DFT results

formula; system; method; remark; result
hydroxylated ZnO(10-10) surface of wurtzite with 3.0 terminal OH, 3.0 bridging OH and 3.0 H2O molecules per nm²; "O atom (in C5H7O2; bonded to C, and to Zn of the surface; one of 2 alike) of reacted acetylacetone (enol) (split into C5H7O2 (on Zn) and H (on O)), coverage 0.75 × 10¹⁴ cm⁻²"; PBEsol ΔSCF on r²SCAN+rVV10 geometries; other products may be lower; "O 1s binding energy (referenced to the vacuum level of the adsorbate-free surface, calibrated to one measured line) 535.97 eV; XPS chemical shift of O 1s from the substrate component 0.92 eV"
surface-hydroxylated (0001) α-Al2O3 (areal density of bridging OH = 15.3 nm⁻²); "surface O atom (bonded to H and 2 Al, and to Al of the adsorbate; 0.1 Å above the adsorbate-free surface's top heavy atom) beside the adsorbed product of the step O-H* + O-AlEt2* → (O)2AlEt* + C2H6 (earlier: AlEt3 monomer binds at O-H and loses Et as C2H6), coverage 0.73 × 10¹⁴ cm⁻²"; PBEsol ΔSCF on r²SCAN+rVV10 geometries; "its lab check passed, but had no case like this; the product may have lower forms"; "O 1s binding energy (referenced to the vacuum level of the adsorbate-free surface, calibrated to one measured line) 537.14 eV; XPS chemical shift of O 1s from the substrate component 2.80 eV"
amorphous HfO2 with 6.7 OH per nm²; "surface O atom (bonded to H and Hf, and to Ti of the adsorbate; 2.0 Å below the adsorbate-free surface's top heavy atom; one of 2 alike) beside intact adsorbed TiF4, coverage 0.84 per nm²"; HSE06 ΔSCF on r²SCAN+rVV10 geometries; "its lab check passed, but had no case like this; one small patch, and a learned potential made the glass; partly dissociated, with a bond stretched by over 18%; a bond of the surface opens"; "O 1s binding energy (referenced to the vacuum level of the adsorbate-free surface, calibrated to one measured line) 536.15 eV; XPS chemical shift of O 1s from the substrate component 1.80 eV"
amorphous HfO2 between TiN(001) electrodes; "O atom (bonded to 2 Hf at 2.03 to 2.17 Å and 1 Ti at 2.15 Å; bonded to the added Ti; 4.3 Å into the amorphous HfO2 from the electrode's outer plane) at Ti on Hf's site (2.1 Å into the amorphous HfO2 from the electrode's outer plane) in a stack"; r²SCAN ΔSCF; "atoms' shifts narrowly missed their lab check; one small model of the interface; the stack has a lower, rebuilt form; the oxide's binding energies are probably too high"; O 1s core-electron binding energy (CEBE) from the Fermi level, with one-line calibration to experiment 531.08 eV
Si(100)-(2×1) slab with one NH2 at the same end of every dimer in a row and one H at the opposite end; "O atom (in CH2O2; bonded to H and C) of reacted HCOOH (inserted into a surface Si-Si bond), coverage 0.85 × 10¹⁴ cm⁻²"; r²SCAN ΔSCF on r²SCAN+rVV10 geometries; other products may be lower; O 1s binding energy (referenced to the vacuum level of the adsorbate-free surface, calibrated to one measured line) 536.81 eV
amorphous SiO2 surface at a coverage of 4.1 OH per nm²; "surface O atom (bonded to Si, and to Al of the adsorbate; 0.1 Å above the adsorbate-free surface's top heavy atom) beside the adsorbed product of the step O-H* + AlMe2(OiPr) → O-AlMe(OiPr)* + CH4, coverage 0.69 × 10¹⁴ cm⁻²"; HSE06 ΔSCF on r²SCAN+rVV10 geometries; "its lab check passed, but had no case like this; one small patch, and a learned potential made the glass; the surface is metastable, as it has a lower form; the product may have lower forms"; "O 1s binding energy (referenced to the vacuum level of the adsorbate-free surface, calibrated to one measured line) 537.05 eV; XPS chemical shift of O 1s from the substrate component -1.12 eV"
bare, distorted (100) surface of cubic TaN; "O atom (bonded to C and Si, and to Ta of the surface; O-C 1.43 Å, O-Si 1.84 Å, O-surface Ta 2.21 Å; one of 2 alike) of intact adsorbed Si(OEt)4, coverage 0.65 × 10¹⁴ cm⁻²"; PBEsol ΔSCF on r²SCAN+rVV10 geometries; "its lab check passed, but had no case like this; the thin slab distorts; the surface is metastable, as it has a lower form; the slab is probably too thin, so it may be 0.4 eV off; the hole is probably overscreened in this small cell"; E_B(O 1s) (E_F = 0, calibrated to one experimental line) 532.99 eV
H_fcc/Ru(0001) at θ_H = 1; "O atom (in a molecule with no bond to the surface; bonded to C and Hf; O-C 1.39 Å, O-Hf 1.90 Å) of intact adsorbed Hf(OMe)4, coverage 0.99 × 10¹⁴ cm⁻²"; PBEsol ΔSCF on r²SCAN+rVV10 geometries; "its lab check passed, but had no case like this; the hole is probably overscreened in this small cell"; E_B(O 1s) (E_F = 0, calibrated to one experimental line) 532.34 eV
bare, unpassivated (001) surface of the C54 polymorph of TiSi2; "O atom (bonded to C and Ti, and to Ti of the surface; one of 2 alike) of intact adsorbed Ti(OiPr)4, coverage 0.64 × 10¹⁴ cm⁻²"; r²SCAN ΔSCF on r²SCAN+rVV10 geometries; "its lab check passed, but had no case like this; the thin slab distorts; the surface is metastable, as it has a lower form"; E_B(O 1s) (E_F = 0, calibrated to one experimental line) 531.32 eV
bare (101) surface of anatase TiO2; "surface O atom (bonded to 3 Ti, and to Cl of the adsorbate; 0.5 Å below the adsorbate-free surface's top heavy atom) beside intact adsorbed ClF3, coverage 0.86 × 10¹⁴ cm⁻²"; PBEsol ΔSCF on r²SCAN+rVV10 geometries; "its lab check passed, but had no case like this; at best metastable, as a reacted form is lower"; "O 1s binding energy (referenced to the vacuum level of the adsorbate-free surface, calibrated to one measured line) 536.57 eV; XPS chemical shift of O 1s from the substrate component 0.90 eV"
bare bixbyite In2O3(111); "surface O atom (bonded to Mo of the adsorbate; 3.4 Å above the adsorbate-free surface's top heavy atom) beside reacted MoF6 (split into F5MoO (with O from the slab, on In) and F (on In)), coverage 0.56 per nm²"; r²SCAN ΔSCF on r²SCAN+rVV10 geometries; "its lab check passed, but had no case like this; other products may be lower; less sure, as electrons probably drifted into a level that the hole pulls down"; "O 1s binding energy (referenced to the vacuum level of the adsorbate-free surface, calibrated to one measured line) 537.37 eV; XPS chemical shift of O 1s from the substrate component 2.43 eV; final-state component of the O 1s CLS (referenced to the substrate line) 0.08 eV"
bare Co(0001) slab; O atom (bonded to H and C) of intact adsorbed tBuCOOH, coverage 1.19 × 10¹⁴ cm⁻²; PBEsol ΔSCF on r²SCAN+rVV10 geometries; its lab check passed, but had no case like this; E_B(O 1s) (E_F = 0, calibrated to one experimental line) 533.52 eV
bare m-ZrO2(-111) surface; "O atom (bonded to H and C, and to Zr of the surface; donating an H bond to O) of intact adsorbed EtCOOH, coverage 0.75 × 10¹⁴ cm⁻²"; HSE06 ΔSCF on r²SCAN+rVV10 geometries; "its lab check passed, but had no case like this; at best metastable, as a reacted form is lower; a bond of the surface opens"; "O 1s binding energy (referenced to the vacuum level of the adsorbate-free surface, calibrated to one measured line) 537.58 eV; XPS chemical shift of O 1s from the substrate component 2.40 eV"
bare Al(111) slab; "O atom (bonded to C and Si; O-C 1.44 Å, O-Si 1.61 Å; one of 2 alike) of intact adsorbed Si(OEt)4, coverage 0.91 × 10¹⁴ cm⁻²"; r²SCAN ΔSCF on r²SCAN+rVV10 geometries; "its lab check passed, but had no case like this; the hole is probably overscreened in this small cell"; E_B(O 1s) (E_F = 0, calibrated to one experimental line) 533.62 eV
H/Ge(100)-(2×1) (1 ML, one H per dimer atom); "O atom (in HO3; bonded to O, and to Ge of the surface) of reacted O3 (turned into HO3 (with H from the slab, on Ge)), coverage 0.78 × 10¹⁴ cm⁻²"; r²SCAN ΔSCF on r²SCAN+rVV10 geometries; "other products may be lower; less sure, as electrons probably drifted into a level that the hole pulls down"; O 1s binding energy (referenced to the vacuum level of the adsorbate-free surface, calibrated to one measured line) 536.51 eV
bare Pt(111) slab; "O atom (in CO; bonded to C; one of 2 alike) of the adsorbed product of the step Co(C5H5)(CO)* → Co(C5H5)* + CO* (earlier: CoCp(CO)2 dissociates at its bond to CO), coverage 0.94 × 10¹⁴ cm⁻²"; PBEsol ΔSCF on r²SCAN+rVV10 geometries; "its lab check passed, but had no case like this; the program warned about the relaxation's electronic state; the product may have lower forms"; E_B(O 1s) (E_F = 0, calibrated to one experimental line) 530.51 eV
Ti3AlC(001)/a-HfO2/Ti3AlC(001) stack; "O atom (bonded to 1 Ti at 1.95 Å and 3 Hf at 2.03 to 2.70 Å; 2.8 Å from the defect's centre; 1.9 Å into the amorphous HfO2 from the electrode's outer plane) at interstitial N (0.3 Å outside the electrode's outer plane) in a stack"; PBEsol ΔSCF on r²SCAN geometries; "atoms' shifts narrowly missed their lab check; one small model of the interface; the stack's own moments are left out; the oxide's binding energies are probably too high"; O 1s core-electron binding energy (CEBE) from the Fermi level, with one-line calibration to experiment 531.25 eV
adsorbate-free β-Ga2O3(010); "surface O atom (bonded to 2 Ga, and to Al of the adsorbate; level with the adsorbate-free surface's top heavy atom) beside reacted AlMe3 (split into C2H6Al (on Ga and O) and CH3 (on Ga)), coverage 0.73 × 10¹⁴ cm⁻²"; PBEsol ΔSCF on r²SCAN+rVV10 geometries; "its lab check passed, but had no case like this; the surface is metastable, as it has a lower form; other products may be lower"; "O 1s binding energy (referenced to the vacuum level of the adsorbate-free surface, calibrated to one measured line) 536.88 eV; XPS chemical shift of O 1s from the substrate component 0.45 eV"
bare TiN(100) surface; "O atom (in CO; bonded to C) of the adsorbed product of the step W(CO)6 → W(CO)5* + CO*, coverage 0.86 × 10¹⁴ cm⁻²"; RPBE ΔSCF on r²SCAN+rVV10 geometries; "its lab check passed, but had no case like this; the program warned about the relaxation's electronic state; the product may have lower forms"; E_B(O 1s) (E_F = 0, calibrated to one experimental line) 533.11 eV
bare Pd(111) slab; "O atom (in CO; bonded to C) of reacted Mo(CO)6 (split into C5MoO5 (on Pd) and CO (on Pd)), coverage 0.95 × 10¹⁴ cm⁻²"; PBEsol ΔSCF on r²SCAN+rVV10 geometries; "its lab check passed, but had no case like this; other products may be lower"; E_B(O 1s) (E_F = 0, calibrated to one experimental line) 530.83 eV
OH/H-terminated AlN(10-10) (one OH on each top-layer Al, one H on each top-layer N); "surface O atom (bonded to Al, and to Hf of the adsorbate; level with the adsorbate-free surface's top heavy atom) beside reacted Hf(NMe2)4 (split into C6H18HfN3 (on O) and C2H7N (with H from the slab, with no bond to the surface)), coverage 1.08 × 10¹⁴ cm⁻²"; HSE06 ΔSCF on r²SCAN+rVV10 geometries; "its lab check passed, but had no case like this; the surface is metastable, as it has a lower form; other products may be lower"; O 1s binding energy (referenced to the vacuum level of the adsorbate-free surface, calibrated to one measured line) 534.03 eV
a-SiO2 between two TiN(001) contacts (1.7 extra O/nm²); "O atom (bonded to 1 Si at 1.62 Å and 1 Ti at 1.88 Å with an angle of 95°; bonded to the added Ti; 4.0 Å into the amorphous SiO2 from the electrode's outer plane) at Ti on Si's site (2.1 Å into the amorphous SiO2 from the electrode's outer plane) in a stack"; PBEsol ΔSCF on r²SCAN geometries; "atoms' shifts narrowly missed their lab check; one small model of the interface; the oxide's binding energies are probably too high"; O 1s core-electron binding energy (CEBE) from the Fermi level, with one-line calibration to experiment 530.55 eV
a-ZrO2 between two TiN(001) contacts (5.2 extra O/nm²); "O atom (bonded to 3 Zr at 2.00 to 2.25 Å; 1.9 Å from the defect's centre; 5.3 Å into the amorphous ZrO2 from the electrode's outer plane) at an O vacancy (4.1 Å into the amorphous ZrO2 from the electrode's outer plane) in a stack"; LAK ΔSCF on r²SCAN geometries; "atoms' shifts narrowly missed their lab check; one small model of the interface; includes a wider rearrangement of the stack; atoms move off their sites; a lower structure may be missing; the oxide's binding energies are probably too high"; O 1s core-electron binding energy (CEBE) from the Fermi level, with one-line calibration to experiment 529.87 eV
bare W(110) slab; O atom (bonded to H and O) of intact adsorbed H2O2, coverage 0.88 × 10¹⁴ cm⁻²; PBEsol ΔSCF on r²SCAN+rVV10 geometries; "its lab check passed, but had no case like this; at best metastable, as a reacted form is lower"; E_B(O 1s) (E_F = 0, calibrated to one experimental line) 531.10 eV